First-principles data

Compound & Space group & Case & Theory & Remark & (+2/0) charge transition level above the VBM at +1.5% hydrostatic volume change [eV] & CTL (+2/0) referenced to the valence band edge, +2% in-plane biaxial strain on (001) [eV] & (+2/0) charge transition level above the VBM at +1% strain under uniaxial stress along [100] of the tetragonal cell, most favorable defect orientation [eV] \\
\hline
CuAu-I ordered GaInAs2 & P-4m2 & (V_As + Be_Ga) complex, an ordered alloy, in its lowest form at each charge & HSE & not checked against measurements & 0.175 & 0.284 & 0.080 \\